First-principles data

| crystal | space group | case | theory | result |
|---|---|---|---|---|
| Sc2S2Te | #139 | - | r²SCAN | directionally averaged hole effective mass (harmonic mean) 0.421 m₀ |
| CaGeSe2O8 | #166 | - | EV93 | directionally averaged hole effective mass (harmonic mean) 1.541 m₀ |
| higher manganese silicide Mn4Si7 | - | -0.8% strain applied along the [001] axis | r²SCAN | directionally averaged hole effective mass (harmonic mean) 1.898 m₀; energy relative to the unstrained structure 0.891 meV/atom; σ (uniaxial, tension positive) -3.080 GPa |
| Ga2InSe3 | #12 | - | rev-vdW-DF2 | directionally averaged hole effective mass (harmonic mean) 0.833 m₀ |